DFT-r2SCAN predicts that tetragonal FeRh3Al2(101) surface (space group No. 123) (5.6 Å thick) has a mean density of states in a window of roughly ±0.2 eV centred on E_F of 0.368 states/eV per atom, a spin polarization around the Fermi energy of -22.36 % and a largest on-site spin moment of 3.494 Bohr magnetons. DFT-HSE06 gives hexagonal Mn3Cu4Ge2(10-10) surface (space group No. 189) (12.0 Å thick) a mean density of states in a window of roughly ±0.2 eV centred on E_F of 0.309 states/eV per atom, a spin polarization around the Fermi energy of -35.23 % and a largest on-site spin moment of 4.297 Bohr magnetons. DFT-PBEsol gives monoclinic Ti2Nb3N5(001) surface (space group No. 12) (4.8 Å thick) a mean density of states in a window of roughly ±0.2 eV centred on E_F of 0.512 states/eV per atom. DFT-r2SCAN gives orthorhombic Sc3BiTe2(001) surface (space group No. 71) (6.2 Å thick) a mean density of states in a window of roughly ±0.2 eV centred on E_F of 0.594 states/eV per atom. vdW-DF-C09 predicts that tetragonal Cu2NiAsS4 (space group No. 121) has a mean density of states in a window of roughly ±0.2 eV centred on E_F of 0.550 states/eV per atom. AM05 predicts that monoclinic RuCo2Ni2(100) surface (space group No. 12) (7.2 Å thick) has a mean density of states in a window of roughly ±0.2 eV centred on E_F of 1.708 states/eV per atom, a spin polarization around the Fermi energy of -34.11 % and a largest on-site spin moment of 1.514 Bohr magnetons. vdW-DF-cx gives monoclinic TaSn2S4Se2 (space group No. 8) a mean density of states in a window of roughly ±0.2 eV centred on E_F of 0.229 states/eV per atom. vdW-DF3-opt2 predicts that tetragonal TiRhCu(110) surface (space group No. 107) (8.9 Å thick) has a mean density of states in a window of roughly ±0.2 eV centred on E_F of 0.871 states/eV per atom. r2SCAN+D3(BJ)-ATM predicts that the (10-10) surface of Sc3IrO (space group R-3c) (3.5 Å film) has a mean density of states in a window of roughly ±0.2 eV centred on E_F of 0.686 states/eV per atom. DFT-r2SCAN gives the (001) surface of La8Al2Ge (space group C2/m) (20.1 Å film) a mean density of states in a window of roughly ±0.2 eV centred on E_F of 0.910 states/eV per atom. DFT-r2SCAN predicts that orthorhombic Mo2RhNi (space group No. 47) has a mean density of states in a window of roughly ±0.2 eV centred on E_F of 0.735 states/eV per atom and a Fermi velocity averaged over the Fermi surface of 3.627 10⁵ m/s. r2SCAN+SOC predicts that orthorhombic TaWMo2(010) surface (space group No. 44) (9.0 Å thick) has a mean density of states in a window of roughly ±0.2 eV centred on E_F of 0.654 states/eV per atom.